Simulation summary

RuTi (Pm-3m), Be migration by the vacancy mechanism, on Ru's site, paired with a vacancy of Ru by optB86b-vdW on r2SCAN geometries (remark: not checked against measurements; a structure wasn't relaxed in its final electronic state) → solute-vacancy binding energy (positive if they attract) 0.00 eV
NbC (niobium carbide) (Fm-3m), Sb diffusion by exchange with a vacancy, substitutional on the C site, paired with V_C by r²SCAN (remark: not checked against measurements) → solute-vacancy binding energy (positive if they attract) -0.03 eV
TiSi2 (titanium disilicide) (Cmcm), Ca diffusion by exchange with a vacancy, on the Si site, paired with a V_Si, axes a < c < b by r²SCAN (remark: not checked against measurements) → solute-vacancy binding energy (positive if they attract) 1.40 eV
Mo3Al (Pm-3n), Nb diffusion by exchange with a vacancy, substitutional on the Mo site, paired with V_Mo by RPBE on r2SCAN geometries (remark: not checked against measurements) → solute-vacancy binding energy (positive if they attract) 0.15 eV
NbN (P-6m2), Ge migration by the vacancy mechanism, on Nb's site, paired with a vacancy of Nb by RPBE on r2SCAN geometries (remark: not checked against measurements) → solute-vacancy binding energy (positive if they attract) 0.12 eV